Computed values

Calculations on Sb on a lattice site adjacent to a Si self-interstitial in diamond cubic Si (Fd$\bar{3}$m) (charge 0, spin 1/2, about Cs symmetry, nucleus: Si with 4 Si at 2.29 to 2.44 Å, part of the defect, 3.05 Å from the atom with the most spin) with HSE06 yield a spin-up minus spin-down electron count in the atom's Voronoi cell of 0.059 electrons, a local s-channel spin population (PAW-sphere projection) of 0.001 electrons and a site-projected net spin of p character (PAW sphere) of 0.025 electrons.